Calculated properties

| formula | space group | case | theory | remark | RPA-calculated mean Li half-cell voltage on discharge to 0.05 V [V] |
|---|---|---|---|---|---|
| Ni3FeS4 | C2/m | reaction: anode_Li | the RPA on a reaction (on r2SCAN's orbitals, with some energies from r2SCAN) | from its rivals | 1.96 |
| Fe3NiP2 | Pmc21 | - | the RPA on a reaction (on r2SCAN's orbitals, with some energies from r2SCAN) | from its rivals | 0.71 |
| klockmannite CuSe | P63/mmc | - | the RPA on a reaction (on r2SCAN's orbitals, with some energies from r2SCAN) | from its rivals | 1.59 |
| Cu4MnS4 | I-42m, tetragonal | - | the RPA on a reaction (on r2SCAN's orbitals, with some energies from r2SCAN) | from its rivals | 1.57 |
| ε-titanium(II) oxide | - | - | the RPA on a reaction (on r2SCAN's orbitals) | - | 0.46 |
| Cu5S4 | I-42m, tetragonal | - | the RPA on a reaction (on r2SCAN's orbitals, with some energies from r2SCAN) | from its rivals | 1.61 |